First-principles data

crystal, system, functional, remark, result
amorphous In-Ga-Zn oxide (In:Ga:Zn = 1:2:1), "In atom (bonded to 6 O; 3.93 Å from the defect) at interstitial H (charge -1; as a hydroxyl; nearest metals Ga at 2.5 Å, Ga at 2.5 Å, Ga at 2.8 Å, In at 2.8 Å and In at 3.0 Å)", LAK on r²SCAN geometries, "such values missed their lab check, which had only other elements; a learned potential made the glass; it may ionize in a larger cell; metals trap two of the electrons, and in HSE06 such forms are almost never as stable as charge +1; includes a lasting rearrangement of the glass", QCC C_Q for In-115 -193 MHz
gas-phase dissociative electron attachment e⁻ + Mg(NH2)(NEt2) → Mg(NH2)⁻ + NEt2, -, CCSD(T)//ωB97X-D3(BJ), not checked against measurements, reaction threshold energy from thermochemistry at 0 K 2.05 eV
the reaction Rh(hfac)(CO)2* → Rh(CO)2* + hfac* on Rh(211) precovered with 5.6 Al per nm², "1.78 nm² cell, hfac: hexafluoroacetylacetonate", harmonic transition-state theory on RPBE//rev-vdW-DF2, "it may split as it lands; may be too fast, as any rise to the separated fragments isn't counted; DFT didn't follow the whole path", log10 kf(200 °C) in s⁻¹ -8.9; log10 kf(300 °C) in s⁻¹ -5.0; log10 kf(400 °C) in s⁻¹ -2.2
In-Zn-O in the amorphous phase (In:Zn at. ratio 5:1), "O atom (bonded to 3 In and 1 Zn at 2.09 to 2.32 Å), sample 5, generated by quenching, no defect introduced", r2SCAN, such values missed their lab check; a learned potential made the glass, ¹⁷O quadrupole coupling constant (C_Q) 1.61 MHz; electric-field-gradient (EFG) asymmetry η 0.72